Formula; Case; Method; Remark; Result
a-Ga-Zn-O (cation ratio Ga:Zn = 2:1); Ga atom (bonded to 5 O at 1.88 to 2.01 Å), defect-free, quenched sample 4; LAK on r²SCAN geometries; "such values missed their lab check; a learned potential made the glass"; quadrupole interaction constant C_Q of the ⁷¹Ga nucleus 15.1 MHz
amorphous Ga2O3; Ga atom (bonded to 5 O at 1.88 to 1.97 Å), defect-free, quenched sample 7; r²SCAN with semicore states; "such values missed their lab check; a learned potential made the glass"; quadrupole interaction constant C_Q of the ⁷¹Ga nucleus 14.5 MHz
a-Ga-Zn-O (cation ratio Ga:Zn = 5:1); Ga atom (bonded to 5 O at 1.91 to 2.07 Å), defect-free, quenched sample 6; r²SCAN with semicore states; "such values missed their lab check; a learned potential made the glass; the sign means little, as η is near 1"; quadrupole interaction constant C_Q of the ⁷¹Ga nucleus 15.5 MHz
non-crystalline In–Ga–Zn oxide with [In]:[Ga]:[Zn] = 1:4:1; Ga atom (bonded to 4 O at 1.79 to 1.88 Å), defect-free, quenched sample 4; LAK on r²SCAN geometries; "such values missed their lab check; a learned potential made the glass"; quadrupole interaction constant C_Q of the ⁷¹Ga nucleus -19.6 MHz
amorphous In-Ga oxide (In:Ga = 1:5); "Ga atom (neighbours O at 1.81, 1.89 and 1.89 Å; H at 1.59 Å; nearest metal Ga at 3.12 Å; 1.59 Å from the defect) at an O vacancy holding one H (charge +1; as H on metal; the missing O was bonded to 3 Ga; nearest metals Ga at 1.8 Å, Ga at 1.9 Å, Ga at 2.2 Å, Ga at 3.6 Å and Ga at 3.8 Å)"; r2SCAN; "such values missed their lab check; a learned potential made the glass"; "quadrupole interaction constant C_Q of the ⁷¹Ga nucleus -15.1 MHz; quadrupolar asymmetry 0.24"
a-In-Ga-O (cation ratio In:Ga = 1:2); "Ga atom (bonded to 4 O; 3.12 Å from the defect) at an O vacancy holding one H (charge -1; as H on metal; the missing O was bonded to 2 In and 1 Ga; nearest metals In at 1.6 Å, Ga at 1.8 Å, In at 2.5 Å, Ga at 3.1 Å and Ga at 3.3 Å)"; LAK on r²SCAN geometries; "such values missed their lab check; a learned potential made the glass; metals trap two of the electrons, and in HSE06 such forms are almost never as stable as charge +1"; quadrupole interaction constant C_Q of the ⁷¹Ga nucleus 22.4 MHz
non-crystalline In–Ga–Zn oxide with [In]:[Ga]:[Zn] = 2:3:1; "Ga atom (bonded to 4 O; 3.08 Å from the defect) at an O vacancy holding one H (charge -1; as H on metal; the missing O was bonded to 1 In, 1 Ga and 1 Zn; nearest metals In at 1.8 Å, Zn at 2.1 Å, Ga at 2.3 Å, In at 3.2 Å and In at 3.3 Å)"; LAK on r²SCAN geometries; "such values missed their lab check; a learned potential made the glass; it may ionize in a larger cell; metals trap two of the electrons, and in HSE06 such forms are almost never as stable as charge +1; includes a lasting rearrangement of the glass"; quadrupole interaction constant C_Q of the ⁷¹Ga nucleus -16.2 MHz
a-In-Ga-O (cation ratio In:Ga = 2:1); "Ga atom (bonded to 4 O; 3.86 Å from the defect) at an O vacancy (charge 0; the missing O was bonded to 2 In and 2 Ga; nearest metals In at 1.8 Å, Ga at 1.8 Å, In at 2.1 Å, Ga at 2.3 Å and Ga at 3.7 Å)"; LAK on r²SCAN geometries; "such values missed their lab check; a learned potential made the glass"; quadrupole interaction constant C_Q of the ⁷¹Ga nucleus 16.0 MHz
non-crystalline In–Ga–Zn oxide with [In]:[Ga]:[Zn] = 1:2:1; Ga atom (bonded to 4 O at 1.81 to 1.92 Å), defect-free, quenched sample 5; r²SCAN with semicore states; "such values missed their lab check; a learned potential made the glass"; quadrupole interaction constant C_Q of the ⁷¹Ga nucleus -12.9 MHz
non-crystalline In–Ga–Zn oxide with [In]:[Ga]:[Zn] = 3:2:1; Ga atom (bonded to 4 O at 1.83 to 1.90 Å), defect-free, quenched sample 3; LAK on r²SCAN geometries; "such values missed their lab check; a learned potential made the glass"; quadrupole interaction constant C_Q of the ⁷¹Ga nucleus -17.5 MHz
a-In-Ga-O (cation ratio In:Ga = 1:1); Ga atom (bonded to 4 O at 1.83 to 1.85 Å), defect-free, quenched sample 5; LAK on r²SCAN geometries; "such values missed their lab check; a learned potential made the glass"; quadrupole interaction constant C_Q of the ⁷¹Ga nucleus -7.0 MHz
a-Ga-Zn-O (cation ratio Ga:Zn = 1:1); "Ga atom (neighbours O at 1.81, 1.82 and 1.88 Å; H at 1.66 Å; nearest metal Zn at 2.93 Å; 1.66 Å from the defect) at an O vacancy holding two H (charge +2; as one H on metal and a hydroxyl; the missing O was bonded to 2 Ga and 1 Zn; nearest metals Zn at 1.7 Å, Ga at 1.8 Å, Ga at 3.0 Å, Ga at 3.1 Å and Ga at 3.6 Å)"; r2SCAN; "such values missed their lab check; a learned potential made the glass; includes a lasting rearrangement of the glass"; "quadrupole interaction constant C_Q of the ⁷¹Ga nucleus -14.2 MHz; quadrupolar asymmetry 0.43"
amorphous InGaZnO4 quenched at 3 K/ps; "Ga atom (with a share of the trapped electrons; neighbours O at 1.83, 1.84 and 1.93 Å; nearest metal Ga at 2.35 Å; 1.66 Å from the defect) at an O vacancy holding one H (charge -1; as H on metal; the missing O was bonded to 3 Ga; nearest metals Ga at 1.7 Å, Ga at 2.0 Å, Ga at 2.2 Å, Ga at 3.0 Å and Zn at 3.3 Å)"; HSE06 on r²SCAN geometries; "such values missed their lab check; a learned potential made the glass; metals trap two of the electrons, and in HSE06 such forms are almost never as stable as charge +1"; "quadrupole interaction constant C_Q of the ⁷¹Ga nucleus 19.4 MHz; quadrupolar asymmetry 0.72"